Calculated properties

formula	space group	system	method	DOS near EF (about ±0.2 eV) [states/eV per atom]
NbSi4Ti	F222	(110) facet, 8.3 Å thick film	r²SCAN	0.424
SeTa2	P4/nmm	freestanding sheet, 2L	HSE06+D3(BJ)	0.551
Al3Ge2Sc3Zn	P-62m	-	r²SCAN	0.463
tetragonal BCr2	-	(101) facet, 11.4 Å thick film	r²SCAN	0.832